{"formula": "a single Al adatom on Ni(111)", "xc": "RPBE", "shortest distance to an Ni atom at the transition state of the lowest-barrier hop [Å]": 2.31, "saddle-point height over the outermost atom of the clean surface, lowest-energy hopping path [Å]": 1.85, "q_Bader(TS), lowest-barrier hop [e]": 0.92, "magnitude of the Hirshfeld atomic spin population N↑ − N↓ of the adatom at the easiest hop's saddle point [μ_B]": 0.10}